HfMgN₂ (space group I4₁/amd), (0 0 1) face by r2SCAN+rVV10 → ionization potential (semilocal DFT) 4.48 eV, electron affinity (semilocal DFT) 3.33 eV
As₄PtTe₈Ti₈ (space group R3̄m), (0001) face by r²SCAN → electron work function 4.89 eV
CaSb₂Te₄ (space group R3̄m) by r2SCAN+rVV10 → enthalpy of formation -0.60 eV/atom
Ge₆SbSc₃Te₁₂ (space group P1̄), (1 0 1̄) face by r2SCAN+rVV10 → surface energy γ 0.38 J m⁻²
Ni₅Pt₃ (space group P3m1), (0001) face by r²SCAN → surface energy γ 1.28 J m⁻²
Ir2TlAs2 (space group I4/mmm) by PBEsol → shear elastic modulus 32 GPa, Young's modulus of elasticity 84 GPa
AuCu₂PS₄ (space group I4̄) by HSE06+D3 → magnetic moment 0.00 Bohr magnetons per atom
Ag15Cd8Ge8BSe32 (space group P1) by HSEsol → density ρ 5.82 g/cc
scheelite-type HfSiO4 (space group I41/a), interstitial Ag by r2SCAN, against HSE06's band edges → defect donor level below the conduction band edge 1.47 eV, acceptor CTL w.r.t. VBM 5.26 eV, ionisation energy of the defect's deepest level with respect to the closer band edge 2.54 eV
Ge₂N₂Ti₃ (space group P6₃/mmc), neutral germanium vacancy (VGe) by r²SCAN → net moment change per monovacancy (ΔM_vac) 0.00 Bohr magnetons
Al₂GeO₅ (space group P1̄), (0 0 1) face by r²SCAN → surface energy γ 1.72 J m⁻²
TiNiPt2 (space group P4/mmm) by r²SCAN → enthalpy of formation -0.82 eV/atom